{"compound": "Al₃ZnNb₂", "space_group": "#194", "system": "(101̄0) face, thickness t = 8.9 Å", "method": "HSE06", "work function Φ [eV]": 4.23}
{"compound": "Rh₅Nb", "system": "(100) surface slab, with a thickness of about 8 Å", "method": "rev-vdW-DF2", "work function Φ [eV]": 4.81}